Computed values

[DFT (r2SCAN)] GaNb–a-HfSiO₄ interface (remark: a learned potential made the glass; this method failed a lab check: effective work function on HfO₂): eWF = 4.39 eV
[DFT (r2SCAN)] Pt3Bi on amorphous SiO2 (remark: a learned potential made the glass): eWF = 4.08 eV, vacuum work function of the separated metal slab = 4.07 eV, unrelaxed work of separation = 0.065 J/m^2
[DFT (r2SCAN)] CaTi–a-ZrO₂ interface (remark: a learned potential made the glass; this method failed a lab check: effective work function on HfO₂): eWF = 3.56 eV
[DFT (r2SCAN)] Co₃Pt–a-SiO₂ interface (remark: a learned potential made the glass): eWF = 4.50 eV, vacuum work function of the separated metal slab = 4.64 eV, unrelaxed work of separation = 0.826 J/m^2
[DFT (r2SCAN)] Al₃Cd–a-HfO₂ interface (remark: a learned potential made the glass; this method failed a lab check: effective work function on HfO₂): eWF = 3.46 eV
[DFT (r2SCAN)] Tl3Ti on amorphous HfO2 (remark: a learned potential made the glass; this method failed a lab check: effective work function on HfO₂): eWF = 3.69 eV
[DFT (r2SCAN)] FeNi–a-SiO₂ interface (remark: a learned potential made the glass): eWF = 4.36 eV, vacuum work function of the separated metal slab = 4.37 eV, unrelaxed work of separation = 1.11 J/m^2